Task: estimate the r2SCAN linear response, mean field result for rhombohedral nickel trifluoride [R-3] (transition: Curie).
Answer: Curie temperature TC in the mean-field approximation (linear-response method) 83 K

Q: What does r2SCAN+U+rVV10 give for Cs3Mo2Br9 [R3m]?
A: The maximum on-site magnetic moment is 2.23 μB, the μ0M is 0.00 T and the energy of the lowest non-ferromagnetic order relative to the ferromagnetic state is -32 meV per magnetic atom.

Task: estimate the HSE result for Cs2NaBiCl6 [Fm-3m].
Answer: computed smallest direct band-gap energy Eg,dir 4.87 eV

Task: estimate the r²SCAN result for cubic MgPd2Ga [Fm-3m].
Answer: transport spin polarization (negative if minority spins dominate) 0.0 %

Q: What does r²SCAN give for orthorhombic Gd4Ni4Si7 [Cmcm]?
A: The ρ is 6.98 g/cm³, the energy relative to competing phases is 16 meV/atom, the cohesive energy Ec is 5.33 eV/atom and the density of states at the Fermi energy is 0.40 per eV per atom.

Task: estimate the r²SCAN result for monoclinic Ca2Zr3O8 [Pm].
Answer: magnetization M 0.00 μB per atom

Q: What does PBEsol, harmonic give for hexagonal LuAcWO6 [P6_322]?
A: The minimum PBEsol ω_opt at Γ (< 0 if imaginary) is 57 cm⁻¹, the ω_max(Γ) (PBEsol, no NAC) is 775 cm⁻¹, the lowest cell-doubling zone-boundary phonon frequency from PBEsol (imaginary frequencies given as negative) is 13 cm⁻¹, the PBEsol minimum phonon frequency ω_min (negative if imaginary, otherwise set to 0) is 0 cm⁻¹, the highest phonon frequency calculated with PBEsol is 775 cm⁻¹ and the mean vibrational frequency calculated with the PBEsol functional is 328 cm⁻¹.

Task: estimate the r²SCAN result for tetragonal RhPd2H5 [I-4m2].
Answer: ΔEf -0.04 eV/atom